DFT results

PET-OMat-S (machine-learned potential) run on Sc2Ge2S5, Cl substituting for S (next to 3 Sc) in a sheet, 1 in 20 finished: substitution energy = -0.74 eV
PBEsol run on CdZn3S3Se (#156), Mg-for-Zn substitution (Mg_Zn) (next to 4 S), +3% biaxial strain in the (0001) plane (indexed on the ordered cell), 1 in 12 finished: substitution energy = -1.37 eV